{"compound": "diamond cubic Si", "space_group": "Fd-3m", "system": "vacancy of Si next to interstitial O, charge -1, spin 1/2, about C2v symmetry, nucleus: Si with 4 Si at 2.35 to 2.36 Å, 3.94 Å from the atom with the most spin, mean of 4 alike", "method": "DD-PBE0 on HSE06 geometries", "remark": "the isotropic part lacks core polarization", "isotropic ²⁹Si hyperfine coupling a [MHz]": -15.6, "axial ²⁹Si hyperfine coupling b (A∥ = a + 2b) [MHz]": -2.09}